{"compound": "Cs2RuCl5Br", "space_group": "I4mm", "system": "neutral v_Br, vs. pure elements, 36 atoms/cell", "method": "WC", "formation enthalpy [eV]": 1.61}
{"compound": "ZrPdAg", "space_group": "I4mm", "system": "(110)-oriented surface, thickness t = 9.8 Å", "method": "hybrid DFT (HSE06)", "calculated bandgap [eV]": 0.00}
{"compound": "TbCoC", "space_group": "P42/mmc", "system": "neutral Co vacancy, 24-atom cell, from the pure elements", "method": "PET-OMat-S (machine-learned potential)", "formation enthalpy [eV]": 2.50}
{"compound": "CsKO", "space_group": "C2/m", "system": "(001)-oriented surface, thickness t = 20.3 Å", "method": "DFT-LDA", "remark": "doubtful: it includes the strain energy of another functional's geometry", "specific surface energy [J m⁻²]": 0.30}
{"compound": "CaTaIr", "space_group": "P4/nmm", "system": "(100)-oriented surface, thickness t = 11.1 Å", "method": "BEEF-vdW", "WF [eV]": 3.74}
{"compound": "NaMgSb", "space_group": "P4/nmm", "system": "(100)-oriented surface, thickness t = 11.5 Å", "method": "r2SCAN+D4", "remark": "doubtful: it includes the strain energy of another functional's geometry", "specific surface energy [J m⁻²]": 0.60}
{"compound": "YPd4Sb2", "space_group": "P42/mnm", "system": "(001) surface, 4.3 Å film", "method": "DFT (r2SCAN)", "WF [eV]": 4.68}
{"compound": "Ge7S2Te5", "space_group": "Cm", "system": "Bi substituting for Te (site 3 of 5), 1 in 15", "method": "PET-OMat-S (machine-learned potential)", "energy of substitution [eV]": 0.93}
{"compound": "CaPtAl2", "space_group": "R3m", "method": "MS0", "density of states N(E) averaged over approximately EF ± 0.2 eV [states/eV per atom]": 0.395, "⟨vF⟩ [10⁵ m/s]": 7.219}
{"compound": "Rb2Cu2TiTe4", "space_group": "C222", "system": "Zn substituting for Cu (site 2 of 2), 1 in 8", "method": "hybrid DFT (HSE06)", "remark": "doubtful: it includes the strain energy of another functional's geometry", "energy of substitution [eV]": 0.40}
{"compound": "rhombohedral BiAlO3", "space_group": "R3c", "method": "hybrid DFT (HSE06)", "atomic volume [A^3/atom]": 11.1}
{"compound": "ZrPd5Ag2", "space_group": "I4/mmm", "system": "neutral Ag_Zr, 32-atom supercell", "method": "DFT (r2SCAN)", "mean radial shift ⟨Δr⟩ of the defect's first neighbours (negative if inward) [Å]": 0.014, "maximum change in position of a host atom [Å]": 0.024}
{"compound": "ScCo4Sn2Ge4", "space_group": "I-42m", "system": "(100)-oriented surface, thickness t = 9.7 Å", "method": "DFT-LDA", "density of states N(E) averaged over approximately EF ± 0.2 eV [states/eV per atom]": 0.653}
{"compound": "SrRhGa3", "space_group": "I4mm", "system": "(100)-oriented surface, thickness t = 13.0 Å", "method": "rev-vdW-DF2", "WF [eV]": 3.67}
{"compound": "MnCo3B2", "space_group": "Fmm2", "method": "DFT-LDA", "total magnetic moment per atom [μB/atom]": 0.94}
{"compound": "ordered Ge0.75Si0.25", "space_group": "P21/m", "system": "Ga_Ge (site 4 of 6), on 1 of 24 sublattice sites", "method": "DFT-LDA", "remark": "doubtful: it includes the strain energy of another functional's geometry", "energy of substitution [eV]": 0.26}